Calculated properties

When the reaction PH3(g) → PH2* + H* (dissociative adsorption) at the two atoms of one dimer (bare Si and bare Si) on clean Si(001)-(2×1) with one subsurface Ga atom just below the reaction site (2.36 nm² simulation cell) is calculated with r2SCAN+rVV10 (remark: this method missed its lab check on barriers; the adsorbed state is at another site), the Ea (relative to the adsorbed state) is 0.74 eV.
When a freestanding (110)-oriented ZrO₂ thin film 8 cation layers thick, cut from the ferroelectric orthorhombic Pca2_1 phase (polarization axis c, +1.5% applied biaxial strain, adsorbate-free) is calculated with r2SCAN+rVV10 (remark: not checked against measurements), the mean d(M–O_2c) at the surface is 2.01 angstrom, the average Bader charge of surface O_2c is -1.25 e, the mean d(M–O_3c) at the surface is 2.14 angstrom and the average Bader charge of surface O_3c is -1.32 e.
When a Ga atom (with a share of the trapped electrons; neighbours O at 1.96, 1.98, 2.01 and 2.16 Å; nearest metal Ga at 2.49 Å; 2.76 Å from the defect) at interstitial H (charge -1; as a hydroxyl; nearest metals Ga at 2.6 Å, Ga at 2.6 Å, Ga at 2.8 Å, Ga at 2.8 Å and Ga at 2.9 Å) in amorphous Ga₂O₃ (a-Ga₂O₃) is calculated with r²SCAN (remark: a learned potential made the glass; metals trap two of the electrons, and in HSE06 such forms are almost never as stable as charge +1), the number of s electrons gained within the atom's sphere on introducing the defect is 0.06.
When the band of the As-H stretch of AsH2 bonded to Si (the higher in wavenumber of 2 such; one mode per cell) at the reacting site after the step AsH3(g) → AsH2* + H* (at neighbouring atoms of two dimers in one row (bare Si and bare Ge)) on clean Si(001)-2×1 (2.4 nm² cell) is calculated with GGA-PBEsol (remark: the product may have lower forms), the harmonic vibrational frequency is 2064 cm⁻¹.
We ran r2SCAN+rVV10//rev-vdW-DF2 on CH₃CH on the (111) surface of nickel (remark: the same calculation in rev-vdW-DF2 missed its lab check) and found that its reaction energy of formation from gaseous CH₄ and gaseous H₂ is 1.50 eV.
When an O atom (bonded to 1 In, 1 Ga and 1 Zn at 1.82 to 2.08 Å) in low-density amorphous InGaZnO₄ (4.75 g/cm³) (quenched sample no. 4, free of defects) is calculated with HSE06 on r2SCAN geometries (remark: such values missed their lab check; a learned potential made the glass), the ¹⁷O quadrupole coupling constant (C_Q) is 3.83 MHz.
When the etch step (*N)3Si(NH2) + HF(g) + H2O(g) → (*N)3SiF + H2O(g) + NH3(g) (HF replacing NH2, with H2O as the proton's relay) on a-Si₃N₄ surface model with 4.3 NH₂ sites and 4.3 NH sites per nm² (reaction site: Si, initial bonds to N: 1.72, 1.75, 1.77 and 1.77 Å, bond broken: 1.72 Å, cell area: 1.16 nm²) is calculated with r2SCAN+rVV10 (remark: not checked against measurements; its edge-sharing tetrahedra may be unusually reactive; one patch of a glass that a learned potential made; one site of one small amorphous model; the surface is metastable, as it has a lower form), the reaction energy from separated reactants to separated products is -1.06 eV, the reaction energy from separated reactants to adsorbed products is -2.05 eV and the energy cost of releasing both volatile products from the surface into the gas phase is 0.99 eV.
We ran r2SCAN+rVV10 on the etch step *OH + *OH → *O + H2O(g) (H2O forming from OH and a neighbouring OH; once the site has reacted with 2 HBr) on bare tetragonal SrTiO3(001), SrO-ended (1.21 nm² cell) (remark: the saddle covers only a later part of the step) and found that its oxygen-hydrogen distance in the transition-state geometry, for the bond that forms is 1.17 angstrom, its r(O-H) at the TS, bond broken is 1.24 angstrom, its r(O-Ti) at the TS, bond broken is 5.65 angstrom, its r‡(O-Sr), shorter of two cleaved bonds is 2.64 angstrom, its O-Sr interatomic distance at the saddle point, longer of two bonds the reaction breaks is 4.28 angstrom and its lower bound on the magnitude of the transition-state imaginary frequency is 242 cm⁻¹.
We ran transition-state theory on r2SCAN+rVV10 on MoO2Cl2 adsorbed on a full inhibitor layer of CF3C2H4SH (bound by CF3C2H4SH + OH* → C3H4SF3* + H2O; 2.7 per nm²) on a-Al₂O₃ with an OH site density of 7.2 sites/nm² (1.11 nm² periodic slab model) (remark: not checked against measurements; one patch of a glass that a learned potential made; the slab has a lower form; with estimated vibrations) and found that its Arrhenius desorption activation energy of the intact molecule at 400 °C is 1.18 eV, its base-10 logarithm of the Arrhenius A factor for non-dissociative desorption in s⁻¹ at 400 °C is 17.3, its log10 of the first-order rate constant for molecular desorption in s⁻¹ at 250 °C is 5.9, its log10 of the first-order rate constant for molecular desorption in s⁻¹ at 400 °C is 8.4 and its log10 of the first-order rate constant for molecular desorption in s⁻¹ at 550 °C is 10.0.
When F_O in amorphous In-Ga-Zn-O (In:Ga:Zn = 2:1:1) (O site with d(O–Ga) = 1.87 Å and d(O–In) = 2.10, 2.25 Å in the defect-free cell) is calculated with r²SCAN (remark: a learned potential made the glass; not checked against measurements; one site in one model), the reaction energy Er for occupying the vacant O site from ½F₂ (charge state going from 0 to +1, electron chemical potential at the CBM, negative if downhill) is -4.98 eV and the reaction energy Er for occupying the vacant O site from ½F₂ (charge state going from +2 to +1, electron chemical potential at the CBM, negative if downhill) is -4.39 eV.
When gaseous In2(C2H7N2)2(Me)4 in the saturated vapor over solid In2(C2H7N2)2(Me)4 (C2H7N2 has SMILES CN(C)[NH-]) (molecular solid of P1̄ symmetry, primitive cell containing 1 formula unit, packing assumed from the corresponding gallium compound) is calculated with r2SCAN+rVV10//rev-vdW-DF2 (remark: the same calculation in rev-vdW-DF2 missed its lab check on differences between like compounds; melting and decomposition are ignored; the real compound may be bridged, and far less volatile), the vapor mole fraction yi at P_sat = 1 Torr is 1.
When the reaction Si-O + H2 → Si-H + H-O of one molecule with one Si-O bond in OH-containing amorphous SiO₂ (OH/Si molar ratio 1/6, cell composition Si₃₆O₇₅H₆) (lowest value found among bonds of this type) is calculated with r2SCAN on r2SCAN+rVV10 geometries (remark: the same calculation in r2SCAN+rVV10 missed its lab check on reaction energies; the glass is a bond-switching model), the overall reaction energy from the free gas molecule and guest-free glass to the product (negative if downhill) is 0.67 eV.
When the ligand transfer F* + BCl3 → Cl* + BFCl2, which hands Cl to a top Zn atom (originally bonded to 5 F) on ZnF₂(110) (in-plane supercell area: 1.65 nm2) is calculated with RPBE//r2SCAN+rVV10 (remark: not checked against measurements), the pre-reaction adsorption energy, negative for a bound state is 0.00 eV and the reaction energy from the separated reactants to the separated products is -0.62 eV.
We ran PBEsol ΔSCF on r2SCAN+rVV10 geometries on a surface Co atom (bonded to 9 Co, and to As of the adsorbate; level with the adsorbate-free surface's top heavy atom; one of 2 alike) beside reacted AsH3 (split into As (on Co) and 3 × H (on Co)) on clean (0001) surface of cobalt (adsorbed at a surface density of 1.19 × 10¹⁴ per cm²) (remark: its lab check passed, but had no case like this; other products may be lower; about the mean of a spin-split line) and found that its Co 2p3/2 binding energy shift relative to the substrate peak is -0.09 eV.
When the reaction TaCp(CO)4(g) + 3 AlH3(N(CH3)3)(g) → Al3Ta(s) + CpH(g) + 3 N(CH3)3(g) + 4 CO(g) + 4 H2(g) is calculated with ωB97M-V with measured sublimation enthalpies and rev-vdW-DF2's formation energy of the solid (remark: this method missed its lab check), the enthalpy change of the reaction at 298 K is 1.31 eV.
We ran r²SCAN on a Wᵢ center in trigonal Ta₂N (ditantalum nitride) (P3̄1m, trigonal) (remark: not checked against measurements; a lower, disordered structure isn't counted; it pushes an atom of N off its site) and found that its heat of solution of W from bulk tungsten is 9.06 eV.
We ran transition-state theory on optB88-vdW//r2SCAN+rVV10 on MoO2Cl2 adsorbed on a full inhibitor layer of butanoic acid (bound by nPrCOOH + OH* → C4H7O2* + H2O; 3.4 per nm²) on a-SiO₂ with an OH site density of 4.1 sites/nm² (1.45 nm² periodic slab model) (remark: not checked against measurements; one patch of a glass that a learned potential made; the slab has a lower form; with estimated vibrations) and found that its Arrhenius desorption activation energy of the intact molecule at 400 °C is 0.88 eV, its log10 of the first-order rate constant for molecular desorption in s⁻¹ at 250 °C is 9.5, its log10 of the first-order rate constant for molecular desorption in s⁻¹ at 400 °C is 11.4 and its log10 of the first-order rate constant for molecular desorption in s⁻¹ at 550 °C is 12.6.
We ran ωB97M-V/SMD//B3LYP-D4 on acidic Si–C hydrolysis (cluster: SiF₃-CH₃, model for: low-k SiCOH, etchant: aq. H₃O⁺) (no further explicit waters, etchant at 1 mol/L, direct path with no adduct) (remark: this method missed its lab check; with so few waters the separated reactants lie too high, so the etchant seems too reactive) and found that its gas-phase ΔEel part of the activation Gibbs energy at 25 °C is 62.6 kJ/mol, its implicit solvation term in ΔG‡ (25 °C) is 98.1 kJ/mol, its ZPE contribution to ΔG‡ at 25 °C is -7.3 kJ/mol, its thermal enthalpy part of the Gibbs energy barrier at 25 °C is -0.3 kJ/mol and its -TΔS term in the Gibbs free energy barrier at 25 °C is 35.4 kJ/mol.
When a pair of neutral K and Pd atoms in vacuum (zero of energy at infinitely separated atoms, lowest electronic state obtained) is calculated with scalar-relativistic LDA (remark: not checked against measurements), the interaction energy ΔE_int at 2 Å is -1.124 eV and the interaction energy ΔE_int at 2.2 Å is -1.691 eV.
We ran r²SCAN on a Zn atom (neighbours O at 1.94, 1.98, 2.00 and 2.05 Å; H at 1.77 Å; nearest metal Zn at 2.71 Å; 1.77 Å from the defect) at interstitial H (charge 0; as H on metal; nearest metals Zn at 1.8 Å, Zn at 1.8 Å, Zn at 1.9 Å, Zn at 2.8 Å and In at 3.2 Å) in non-crystalline In-Zn oxide of metal composition In:Zn = 1:2 (remark: a learned potential made the glass; the isotropic part lacks core polarization; this form is never the stable one in HSE06) and found that its ⁶⁷Zn Fermi contact coupling constant is -28.7 MHz, its smallest-magnitude principal component of the zinc-67 hyperfine interaction is -13.9 MHz, its intermediate-magnitude principal component of the zinc-67 hyperfine interaction is -30.6 MHz and its largest-magnitude principal value of the ⁶⁷Zn hyperfine tensor is -41.7 MHz.
We ran HISS on Y on La's site in hexagonal La2O3 (P-3m1) (net spin 0 μB at charge 0 and 1 μB at charge -1) (remark: such values missed their lab check) and found that its E_opt (vertical), electron photoionization to the conduction band from charge -1 is 1.22 eV.
We ran r2SCAN+rVV10 on a C atom (bonded to H, 2 C and Co; one of 5 alike) of intact adsorbed CoCp(CO)2 on Mo(110) slab with a p(2×1) array of O adatoms in threefold-coordinated hollows (½ monolayer) (adsorbed at a surface density of 0.89 × 10¹⁴ per cm²) and found that its bond length d(C-H) is 1.08 angstrom, its bonded C–C distance is 1.42 angstrom, its bond length d(C-Co) is 2.09 angstrom and its vertical distance above the highest heavy atom of the adsorbate-free surface is 2.8 angstrom.
We ran HSE on interstitial H near the interface of amorphous HfO2 on amorphous In3GaZn2O8 (0.1 Å into the amorphous HfO2 from interface 2, bonded to 1 O at charge +1, bonded to 1 Hf + 1 In at charge -1) (remark: one site in one model; its depth differs with its charge) and found that its total spin magnetization in charge state -1 is 0.00 Bohr magnetons, its nearest-neighbor distance of the H atom, to In, charge state -1 is 1.741 angstrom and its IAO charge of the H atom, charge state -1 is -0.19 e.
When the aqueous-phase F⁻ attack that cleaves the Si–N bond of the SiN_x model cluster Si(NH₂)(OH)₂-N(SiH₃)₂ (plus 3 explicit H2O, etchant conc. 1 M, proceeding associatively) is calculated with ωB97M-V/C-PCM//B3LYP-D4 (remark: this method missed its lab check), the ΔG of the reactant complex vs. separated reactants (25 °C) is 12.9 kJ/mol, the Gibbs free energy of the first transition state (Si-F bond formation) relative to the separated reactants at 25 °C is 44.3 kJ/mol, the Gibbs free energy of the intermediate (adduct) relative to the separated reactants at 25 °C is 25.2 kJ/mol, the ΔG(isolated reactants → transition state 2) for cleavage of the Si–N bond at 25 °C is 75.4 kJ/mol and the Gibbs free energy of the product complex relative to the separated reactants at 25 °C is -8.5 kJ/mol.
When the reaction CF3C(O)2CHC(CF3)O* → hfac* + O* on Rh(211) (hfac: hexafluoroacetylacetonate) is calculated with RPBE//rev-vdW-DF2 (remark: not checked against measurements), the surface reaction energy ΔE, each adsorbate in its own cell is -1.10 eV.
We ran harmonic transition-state theory on rev-vdW-DF2 on the reaction CH3NH2* → CH3NH* + H* on Co/Si-terminated CoSi2(110) (remark: this method missed its lab check on barriers) and found that its log10(kf/s⁻¹) at 200 °C is 4.7, its log10(kf/s⁻¹) at 300 °C is 6.1, its log10(kf/s⁻¹) at 400 °C is 7.1, its 300 °C reverse rate constant per site at unit coverages, log10(k/s⁻¹) is 2.4 and its reactive sticking coefficient at 300 °C (log10) is -0.9.
We ran r2SCAN+rVV10 on the reaction Ru(dmbd)(CO)3 → Ru(CO)3* + dmbd* (Ru(dmbd)(CO)3 = tricarbonyl(2,3-dimethylbutadiene)ruthenium) at a full inhibitor layer of 3-hexyne (bound by hexyne → C6H9* + ½ H2; 2.7 per nm²), less one molecule per cell, on bare copper(111) (1.48 nm² periodic slab model) (remark: an unconfirmed saddle; the inhibitors move aside, over an unknown barrier) and found that its QTAIM charge of the reacting Cu atom at the transition state is -0.01 e and its QTAIM charge of the reacting Ru atom at the transition state is 0.74 e.
When a Zn atom (bonded to 4 O at 1.92 to 2.01 Å) in In-Ga-Zn oxide (amorphous, 2:2:1 metal atomic ratio) (quenched sample no. 7, free of defects) is calculated with HSE06 on r2SCAN geometries (remark: such values missed their lab check; a learned potential made the glass; the sign means little, as η is near 1), the QCC C_Q for Zn-67 is -20.6 MHz.
We ran rev-vdW-DF2 on pseudomorphic aluminum on a bare MgO (100) surface (remark: the same calculation in r2SCAN+rVV10 missed its lab check on wetting; a layer relaxed to another structure in this method) and found that its energy change per atom on transferring metal from its unstrained bulk to monolayer 3 is 0.05 eV.
When the band of the antisymmetric Hf-O stretch of O bonded to three Hf (mixed with the skeletal bend at Hf bonded to Cl and six O; one mode per cell) at the reacting site after the step O-H* + HfCl4 → O-HfCl3* + HCl on hydroxylated (1̄11) face of monoclinic-phase HfO₂ with singly coordinated OH at 2.3 nm⁻² and bridging OH at 2.3 nm⁻² (slab model with a cell area of 1.3 nm²) is calculated with GGA-PBEsol (remark: the product may have lower forms), the d_avg of the bonds involved in the stretching mode is 2.021 angstrom.
When a pair of neutral Kr and In atoms in vacuum (head-on approach along the lowest potential curve found, at the stated c.m. energy) is calculated with scalar-relativistic MP2 (remark: not checked against measurements), the distance of closest approach r0 at E = 1000 eV is 0.676 angstrom and the distance of closest approach r0 at E = 3000 eV is 0.4761 angstrom.
We ran HSE06 (partly with r2SCAN force constants) + T-matrix and Boltzmann transport on a Ga_Sn center in rutile tin dioxide (P4₂/mnm, tetragonal) (q = -1, defect density 1×10²⁰ cm⁻³, without phonon-carrier scattering, orientational average) (remark: the same calculation in r2SCAN missed its lab check on dopants that give free carriers; the defect's scattering is probably a little low) and found that its lattice thermal conductivity at room temperature with defect scattering from force-constant changes only is 42.0 W m⁻¹ K⁻¹.